compound  system  functional  remark  result
HfCp(NMe2)3 adsorbed on bare TiN(100)  coverage 0.86 per nm², intact  rev-vdW-DF2  -  d_min(Hf_ads-N_surf) 2.33 angstrom
Hf(NH3)I3 on the Hf/N-terminated (100) surface of HfN  -  rev-vdW-DF2  the program warned about an electronic state  d_min(Hf–N), adsorbate Hf to surface N 2.18 angstrom; nearest-neighbour distance from adsorbate Hf to surface Hf 3.06 angstrom; d_min(I–Hf), adsorbate I to surface Hf 2.96 angstrom; longest Hf-I bond length in the adsorbate 2.98 angstrom; intramolecular Hf–N bond length of the adsorbed species 2.37 angstrom; longest N-H bond length in the adsorbate 1.03 angstrom